Calculated properties

compound	system	method	remark	result
α-cristobalite SiO2(101) with 2.4 OSiMe3 and 2.4 OH per nm²	band of the antisymmetric Si-O stretch of O bonded to two Si (the lower in wavenumber of 2 such; 3 modes per cell), 1.6 nm² cell	r2SCAN+rVV10	one of several forms of this termination	average length of the stretching bonds 1.626 Å; k_∥ (Cartesian, interatomic, along the bond) 25.6 eV/Å²
otherwise H-passivated (110) surface of Si	band of the P-H stretch of PH2 bonded to Si (2 modes per cell) at the reacting site after the step PH3(g) → PH2* + H* (at two bonded surface atoms (bare Si and bare Si)), simulation cell of 1.3 nm²	r2SCAN+rVV10	the product may have lower forms	average length of the stretching bonds 1.419 Å; k_∥ (Cartesian, interatomic, along the bond) 19.9 eV/Å²
(0001) face of beta-Si3N4 carrying 6.0 NH2 sites and 6.0 NH sites per nm²	band of the symmetric C-H stretch of CH3 bonded to C (mixed with the symmetric C-H stretch of CH2 bonded to two C; one mode per cell) at the reacting site after the step N-H* + Si(nPr)Cl3 → N-Si(nPr)Cl2* + HCl, simulation cell of 1.5 nm²	r2SCAN+rVV10	the product may have lower forms	average length of the stretching bonds 1.094 Å; k_∥ (Cartesian, interatomic, along the bond) 29.5 eV/Å²; relative contribution of the named vibration to the band 62 %